Task: estimate the PBEsol+DMFT result for intermetallic TaRh₃ (space group P6₃/mmc).
Answer: largest screened d-shell local moment in the paramagnetic phase 0.071 μB, maximum equal-time d-shell moment 1.264 μB and quasiparticle mass enhancement 1/Z 1.124

Task: estimate the PBEsol+DMFT result for intermetallic Mn₂FeAl (space group F-43m).
Answer: largest screened d-shell local moment in the paramagnetic phase 3.175 μB and maximum equal-time d-shell moment 3.432 μB

Task: estimate the PBEsol+DMFT result for the (100) face of BaNiSi (barium nickel silicide) (space group P4/nmm) (6.0 Å slab).
Answer: largest screened d-shell local moment in the paramagnetic phase 0.028 μB, maximum equal-time d-shell moment 0.970 μB and quasiparticle mass enhancement 1/Z 1.057

Q: What does PBEsol+DMFT give for a (100) surface slab of CrP₂ (chromium diphosphide) (ca. 7 Å thick, outermost chromium exchanged for tungsten)?
A: The largest screened d-shell local moment in the paramagnetic phase is 0.193 μB, the maximum equal-time d-shell moment is 1.841 μB and the quasiparticle mass enhancement 1/Z is 1.094.

Task: estimate the PBEsol+DMFT result for the Sb(Ge) defect in orthorhombic copper germanate (x_Sb = 12.5%) (remark: not the ground state).
Answer: largest screened d-shell local moment in the paramagnetic phase 0.871 μB and maximum equal-time d-shell moment 0.947 μB

Q: What does PBEsol+DMFT give for Fe₆CoGe (iron cobalt germanide) (space group P4/mmm)?
A: The largest screened d-shell local moment in the paramagnetic phase is 2.204 μB and the maximum equal-time d-shell moment is 2.523 μB.

Task: estimate the PBEsol+DMFT result for the (110) face of intermetallic MoMnFeGa (space group F-43m) (4.1 Å slab).
Answer: largest screened d-shell local moment in the paramagnetic phase 2.336 μB and maximum equal-time d-shell moment 2.888 μB

Q: What does PBEsol+DMFT give for the neutral N(Cr) defect in Z phase (NbCrN) (supercell size: 24 atoms)?
A: The largest screened d-shell local moment in the paramagnetic phase is 0.317 μB and the maximum equal-time d-shell moment is 1.988 μB.

Task: estimate the PBEsol+DMFT result for NbVAu10 (space group C2/m) (remark: not the ground state).
Answer: largest screened d-shell local moment in the paramagnetic phase 3.186 μB and maximum equal-time d-shell moment 3.380 μB

Task: estimate the PBEsol+DMFT result for the Au(Mo) defect (site 2 of 2) in α-nickel molybdate (space group C2/m) (substitution level 1/4).
Answer: largest screened d-shell local moment in the paramagnetic phase 1.808 μB and maximum equal-time d-shell moment 1.869 μB

Q: What does PBEsol+DMFT give for the (111) face of intermetallic CrRh₃ (space group Pm-3m) (4.3 Å slab)?
A: The largest screened d-shell local moment in the paramagnetic phase is 3.499 μB and the maximum equal-time d-shell moment is 3.775 μB.

Task: estimate the PBEsol+DMFT result for Cu₂RhI₆ (copper rhodium iodide) (space group R-3).
Answer: largest screened d-shell local moment in the paramagnetic phase 0.000 μB, maximum equal-time d-shell moment 1.120 μB and quasiparticle mass enhancement 1/Z 1.003

Q: What does PBEsol+DMFT give for HfCoGe (hafnium cobalt germanide) (space group P-62m)?
A: The largest screened d-shell local moment in the paramagnetic phase is 0.446 μB, the maximum equal-time d-shell moment is 1.486 μB and the quasiparticle mass enhancement 1/Z is 1.651.

Q: What does PBEsol+DMFT give for the (110) face of intermetallic VPt₄ (space group I4/m) (4.3 Å slab)?
A: The largest screened d-shell local moment in the paramagnetic phase is 0.589 μB, the maximum equal-time d-shell moment is 1.938 μB and the quasiparticle mass enhancement 1/Z is 1.172.

Task: estimate the PBEsol+DMFT result for As substituting for Sn in antiperovskite Co3SnC (space group Pm-3m) (1 in 7).
Answer: largest screened d-shell local moment in the paramagnetic phase 0.343 μB and maximum equal-time d-shell moment 1.446 μB

Task: estimate the PBEsol+DMFT result for the (100) face of intermetallic WCo₃ (space group Pmmn) (8.1 Å slab).
Answer: largest screened d-shell local moment in the paramagnetic phase 0.577 μB, maximum equal-time d-shell moment 1.545 μB and quasiparticle mass enhancement 1/Z 1.764